Computed values

DD-PBE0 on HSE06 geometries run on hexagonal boron nitride, H-vacancy pair (Hᵢ–V_B), at the measured lattice, charge 0, spin 1, about C2v symmetry finished: net spin on all the B atoms = 0.04 electrons, net spin on all the H atoms = 0.09 electrons, net spin on all the N atoms = 1.87 electrons
r2SCAN on HSE06 geometries run on alpha-quartz silicon dioxide, Ge-B pair (Ge_Si–B_Si), charge 0, spin 1/2, about C1 symmetry finished: net spin on all the B atoms = 0.00 electrons, net spin on all the Ge atoms = -0.01 electrons, net spin on all the O atoms = 1.01 electrons, net spin on all the Si atoms = 0.00 electrons